Computed values

Task: estimate the r2SCAN with HSE06 band edges result for Ni in an interstitial position in ordered In0.25Al0.75P in P-43m (an ordered alloy) (remark: a lower state may be missing; a charge may not be stable).
Answer: most positive stable charge state 2 e

Q: What does harmonic transition-state theory on rev-vdW-DF2 give for the reaction Ir(MeCp)(chd)* + O* → Ir(cyclo[CH2CHCHCHCHCH])(MeCp)* + OH* on Ir(100) (chd: 1,3-cyclohexadiene) (remark: this method missed its lab check on barriers; an adsorbate's ring lies on the surface, and has nearly left its metal; DFT didn't follow the whole path)?
A: The base-10 logarithm of the per-site forward rate constant in s⁻¹ at 200 °C and unit coverages is 7.4, the base-10 logarithm of the per-site forward rate constant in s⁻¹ at 300 °C and unit coverages is 8.3 and the base-10 logarithm of the per-site forward rate constant in s⁻¹ at 400 °C and unit coverages is 8.9.

Q: What does rev-vdW-DF2 give for CH2OH adsorbed on Mo(110) precovered with 2.9 (CH3)3CN per nm² (1.75 nm² cell)?
A: The adsorbate net charge from Bader charge analysis is -0.54 e, the change in work function due to adsorption is -0.16 eV and the highest adsorbate normal-mode frequency (harmonic approximation) is 3517 cm-1.

Q: What does r²SCAN give for a missing nitrogen atom with 2 added hydrogen atoms near the Si(001)/Si3N4 interface (3.7 Å into the amorphous Si3N4 from interface 1) (remark: one site in one model; the passivant doesn't stay bonded at the defect; not checked against measurements)?
A: The binding energy (positive if bound) relative to 2 separate atoms of interstitial H 4.3 Å into the amorphous Si3N4 (Fermi level at the VBM of Si) is 0.17 eV and the binding energy (positive if bound) relative to 2 separate atoms of interstitial H 4.3 Å into the amorphous Si3N4 (Fermi level at mid-gap of Si) is 0.71 eV.

Q: What does harmonic transition-state theory on RPBE//rev-vdW-DF2 give for the reaction ZrF* + H* → Zr* + HF* on Al-terminated D023-ZrAl3(110) (remark: the saddle is only one stage's, and another may be higher; DFT didn't follow the whole path)?
A: The base-10 logarithm of the per-site forward rate constant in s⁻¹ at 200 °C and unit coverages is -14.9, the base-10 logarithm of the per-site forward rate constant in s⁻¹ at 300 °C and unit coverages is -10.0, the base-10 logarithm of the per-site forward rate constant in s⁻¹ at 400 °C and unit coverages is -6.6 and the log10 of the reverse reaction rate per site in s⁻¹ at unit coverages and 300 °C is 12.6.

Task: estimate the r2SCAN on r2SCAN+rVV10 geometries result for the reaction Si-Si + HCl → Si-Cl + H-Si of one molecule with one Si-Si bond in silicon-rich hydrogenated amorphous silicon nitride (SiN:H) with 13% H (modelled as Si52N56H16) (at one 2.28 Å bond picked as typical, with the attacked Si bonded to 2 N and 2 Si, and the leaving Si to 2 N and 2 Si at angles of 86°, 102° and 119° to the bond) (remark: not checked against measurements; the glass is a bond-switching model).
Answer: pre-reaction complex (PRC) formation energy from the free gas molecule and the empty glass host 0.59 eV

Task: estimate the r²SCAN result for an O atom (bonded to 1 In, 1 Ga and 1 Zn; 2.87 Å from the defect) at an O vacancy (charge 0; the missing O was bonded to 1 Ga and 3 Zn; nearest metals Ga at 1.6 Å, Zn at 1.7 Å, Zn at 1.8 Å, Zn at 2.7 Å and Zn at 3.0 Å) in non-crystalline In–Ga–Zn oxide with [In]:[Ga]:[Zn] = 1:3:6 (remark: not checked against measurements; a learned potential made the glass; with the core hole its sign may differ).
Answer: initial-state O 1s core-level binding energy shift relative to the O average in the defect-free film -0.21 eV and initial-state contribution to the O 1s binding energy shift, referenced to the same atom with no defect present -0.12 eV

Task: estimate the r²SCAN result for an O atom (bonded to 2 Ga and 1 Zn; 2.92 Å from the defect) at an O vacancy holding one H (charge -1; as H on metal; the missing O was bonded to 3 Ga; nearest metals Ga at 1.9 Å, Ga at 2.0 Å, Ga at 2.5 Å, Ga at 2.9 Å and Zn at 3.0 Å) in amorphous GaZnO_x (Ga/Zn = 5/1) (remark: not checked against measurements; a learned potential made the glass; metals trap two of the electrons; includes a lasting rearrangement of the glass; without the cell's charged background, about 0.2 eV higher per unit of positive charge; with the core hole its sign may differ).
Answer: initial-state O 1s core-level binding energy shift relative to the O average in the defect-free film -0.76 eV and initial-state contribution to the O 1s binding energy shift, referenced to the same atom with no defect present -0.12 eV